Simulation summary

| formula | symmetry | functional | result |
|---|---|---|---|
| Ti4VC4 | I4/m | hybrid DFT (HSE06) | min. optical phonon freq. at Γ (imag. as negative) 280.3 cm⁻¹ |
| Fe4CoNi | P2/m | PBEsol+SOC | net magnetization 2.13 μB per atom |